Formula; System; Theory; Remark; Energy of the segregated solute minus that of the solute on a substitutional site in bulk Mo [eV]
Cu at the Σ5 (210)[001] symmetric tilt grain boundary in bcc Mo; substituting for Mo 0.3 Å from the boundary plane, one solute atom per 0.89 nm²; r2SCAN; this method missed its lab check; -1.05